According to r2SCAN+rVV10, lanthanum-doped ZrO₂, monoclinic P21/c polymorph, 6.25% cation-site substitution, 1.56% of O sites vacant as compensation (clamped to the polar phase's (001) plane at +2% biaxial strain, in its own lowest orientation, one quasi-random Zr30La2O63 cell) (remark: not checked against measurements) has a ΔE vs. polar Pca21 film of -34.1 meV per formula unit.
At the DFT-PBEsol level, monoclinic P21/c ZrO₂ doped with 6.25% Ce on the cation sites (clamped to the polar phase's (001) plane at +3% biaxial strain, in its own lowest orientation, one quasi-random Zr30Ce2O64 cell) (remark: not checked against measurements) shows a ΔE vs. polar Pca21 film of -101.4 meV per formula unit.
At the DFT-PBEsol level, gadolinium-doped HfO₂ in the polar Pca2_1 phase, Gd on 12.5% of cation sites with compensating V_O on 3.12% of O sites (clamped to the polar phase's (001) plane at 0% biaxial strain, in its own lowest orientation, one quasi-random Hf28Gd4O62 cell) (remark: not checked against measurements) shows a ΔE vs. polar Pca21 film of 0.0 meV per formula unit.
According to DFT-PBEsol, scandium-doped Hf₀.₅Zr₀.₅O₂ in the polar Pca2_1 phase, Sc on 12.5% of cation sites with compensating V_O on 3.12% of O sites (clamped to the polar phase's (111) plane at -2% biaxial strain, in its own lowest orientation, one quasi-random Hf14Zr14Sc4O62 cell) (remark: not checked against measurements; the polar phase is strongly distorted; the best-oriented polar phase is strongly distorted) has a ΔE vs. polar Pca21 film of -0.3 meV per formula unit.
According to HSE06 on r2SCAN+rVV10 geometries, monoclinic (P21/c) ZrO2 with uncompensated vacancies on 3.12% of the O sites (clamped to the polar phase's (111) plane at +2% biaxial strain, in its own lowest orientation, Zr32O62 cell) (remark: not checked against measurements) has a ΔE vs. polar Pca21 film of -10.0 meV per formula unit.
At the r2SCAN+rVV10 level, monoclinic (P21/c) ZrO2 with Al on 6.25% of the cation sites and Ta on 6.25% of the cation sites (clamped to the polar phase's (001) plane at -2% biaxial strain, in its own lowest orientation, one quasi-random Zr28Al2Ta2O64 cell) (remark: not checked against measurements) shows a ΔE vs. polar Pca21 film of -29.8 meV per formula unit.
According to DFT (LDA), orthorhombic ZrO₂ (space group Pbca, antipolar) (clamped to the polar phase's (011) plane at -3% biaxial strain, in its own lowest orientation) (remark: not checked against measurements) has a ΔE vs. polar Pca21 film of -15.0 meV per formula unit.
At the HSE06 on r2SCAN+rVV10 geometries level, strontium-doped HfO₂, monoclinic P21/c polymorph, 6.25% cation-site substitution, 3.12% of O sites vacant as compensation (clamped to the polar phase's (001) plane at +2% biaxial strain, in its own lowest orientation, one quasi-random Hf30Sr2O62 cell) (remark: not checked against measurements) shows a ΔE vs. polar Pca21 film of -54.4 meV per formula unit.
At the DFT-r2SCAN level, monoclinic (P21/c) Hf0.5Zr0.5O2 with Al on 6.25% of the cation sites and Ta on 6.25% of the cation sites (clamped to the polar phase's (001) plane at -2% biaxial strain, in its own lowest orientation, one quasi-random Hf14Zr14Al2Ta2O64 cell) (remark: not checked against measurements) shows a ΔE vs. polar Pca21 film of -46.0 meV per formula unit.
According to r2SCAN+rVV10, orthorhombic antipolar HfO₂ (space group No. 61, Pbca) containing tin on 6.25% of its cation sites (clamped to the polar phase's (001) plane at 0% biaxial strain, in its own lowest orientation, one quasi-random Hf30Sn2O64 cell) (remark: not checked against measurements) has a ΔE vs. polar Pca21 film of -16.8 meV per formula unit.
According to DFT-r2SCAN, antipolar orthorhombic Pbca HfO₂ with an uncompensated oxygen-vacancy concentration of 3.12% of O sites (clamped to the polar phase's (111) plane at +2% biaxial strain, in its own lowest orientation, Hf32O62 cell) (remark: not checked against measurements) has a ΔE vs. polar Pca21 film of -5.8 meV per formula unit.
At the HSE06 on r2SCAN+rVV10 geometries level, zinc-doped ZrO₂ in the polar Pca2_1 phase, Zn on 3.12% of cation sites with compensating V_O on 1.56% of O sites (clamped to the polar phase's (111) plane at -2% biaxial strain, in its own lowest orientation, one quasi-random Zr31ZnO63 cell) (remark: not checked against measurements) shows a ΔE vs. polar Pca21 film of 0.0 meV per formula unit.
According to DFT-PBEsol, t-phase Hf₀.₅Zr₀.₅O₂ (P42/nmc) with 6.25% Ba (cation-site basis) and 3.12% compensating O vacancies (O-site basis) (clamped to the polar phase's (111) plane at +2% biaxial strain, in its own lowest orientation, one quasi-random Hf15Zr15Ba2O62 cell) (remark: the same calculation in r2SCAN+rVV10 missed its lab check; the polar phase is strongly distorted; the tetragonal cell is distorted, and is tetragonal only on average) has a ΔE vs. polar Pca21 film of 9.2 meV per formula unit.
At the DFT (LDA) level, antipolar orthorhombic (Pbca) HfO2 with In on 6.25% of the cation sites and compensating vacancies on 1.56% of the O sites (clamped to the polar phase's (111) plane at +2% biaxial strain, in its own lowest orientation, one quasi-random Hf30In2O63 cell) (remark: not checked against measurements) shows a ΔE vs. polar Pca21 film of -10.8 meV per formula unit.
According to DFT (LDA), barium-doped Hf₀.₅Zr₀.₅O₂, monoclinic P21/c polymorph, 3.12% cation-site substitution, 1.56% of O sites vacant as compensation (clamped to the polar phase's (001) plane at +3% biaxial strain, in its own lowest orientation, one quasi-random Zr16Hf15BaO63 cell) (remark: not checked against measurements) has a ΔE vs. polar Pca21 film of -89.4 meV per formula unit.
At the DFT-r2SCAN level, polar orthorhombic (Pca21) Hf0.5Zr0.5O2 with La on 6.25% of the cation sites and Ta on 6.25% of the cation sites (clamped to the polar phase's (001) plane at +2% biaxial strain, in its own lowest orientation, one quasi-random Hf14Zr14La2Ta2O64 cell) (remark: not checked against measurements) shows a ΔE vs. polar Pca21 film of -10.5 meV per formula unit.
According to r2SCAN+rVV10, t-phase HfO₂ (P42/nmc) with 6.25% Lu (cation-site basis) and 1.56% compensating O vacancies (O-site basis) (clamped to the polar phase's (001) plane at -2% biaxial strain, in its own lowest orientation, one quasi-random Hf30Lu2O63 cell) (remark: this method missed its lab check) has a ΔE vs. polar Pca21 film of 39.0 meV per formula unit.
At the DFT (LDA) level, P42/nmc-phase Hf₀.₅Zr₀.₅O₂ with 1.56% O-site vacancies left uncompensated (clamped to the polar phase's (111) plane at 0% biaxial strain, in its own lowest orientation, one quasi-random Hf16Zr16O63 cell) (remark: the same calculation in r2SCAN+rVV10 missed its lab check) shows a ΔE vs. polar Pca21 film of 39.3 meV per formula unit.
According to r2SCAN+rVV10, strontium-doped Hf₀.₅Zr₀.₅O₂, monoclinic P21/c polymorph, 3.12% cation-site substitution, 1.56% of O sites vacant as compensation (clamped to the polar phase's (111) plane at -1% biaxial strain, in its own lowest orientation, one quasi-random Zr16Hf15SrO63 cell) (remark: not checked against measurements; the monoclinic phase is strongly distorted) has a ΔE vs. polar Pca21 film of 38.7 meV per formula unit.
At the r2SCAN+rVV10 level, tetragonal (P42/nmc) Hf0.5Zr0.5O2 (clamped to the polar phase's (101) plane at 0% biaxial strain, in its own lowest orientation, one quasi-random Hf16Zr16O64 cell) (remark: this method missed its lab check) shows a ΔE vs. polar Pca21 film of 55.2 meV per formula unit.
At the HSE06 on r2SCAN+rVV10 geometries level, Y:HfO₂ in the antipolar Pbca phase, 6.25 cation% Y, with compensating V_O on 1.56% of O sites (clamped to the polar phase's (001) plane at +3% biaxial strain, in its own lowest orientation, one quasi-random Hf30Y2O63 cell) (remark: not checked against measurements) shows a ΔE vs. polar Pca21 film of -14.0 meV per formula unit.
According to r2SCAN+rVV10, tetragonal (P42/nmc) HfO2 with Gd on 6.25% of the cation sites and compensating vacancies on 1.56% of the O sites (clamped to the polar phase's (111) plane at 0% biaxial strain, in its own lowest orientation, one quasi-random Hf30Gd2O63 cell) (remark: this method missed its lab check; the tetragonal cell is distorted, and is tetragonal only on average) has a ΔE vs. polar Pca21 film of 38.8 meV per formula unit.